First-principles data

At the r2SCAN+rVV10 level, CdP<sub>2</sub>H<sub>4</sub> (No. 122) shows a magnetic moment per atom of 0.00 μB per atom.
At the r2SCAN+rVV10 level, Hf<sub>2</sub>Ge<sub>3</sub>Te (No. 63) shows a magnetic moment per atom of 0.00 μB per atom.